Simulation summary

- B₂HfTi in Amm2: r2SCAN+rVV10 formation energy -0.83 eV/atom